DFT results

substitutional Ru on the Al sublattice at the Σ3 (112)[1-10] symmetric tilt boundary in L12 Al3Sc, 0.61 solute atoms/nm²
functional: RPBE
remark: not checked against measurements
segregation energy from the same sort of site in bulk Al3Sc (negative if bound) (most stable site): -0.14 eV